1. MgBe₂S₃ (Cc), Ni_{Mg}: r2SCAN with HSE06 band edges luminescence band width at room temperature for capture of a hole by the defect with charge -1 0.35 eV
2. TiO2-II (Pbcn), F on O's site: r2SCAN with HSE06 band edges (remark: further charges may be stable) luminescence band width at room temperature for capture of a hole by the defect with charge 0 0.59 eV
3. PbFCl-type strontium fluorochloride, S_{F}: r2SCAN with HSE06 band edges spectral width of the emission at room temperature (e⁻ capture, initial q = 0) 0.59 eV
4. sinoite (disilicon dinitride oxide), Tiᵢ: hybrid DFT (HSE06) luminescence band width at room temperature for capture of a hole by the defect with charge +1 0.63 eV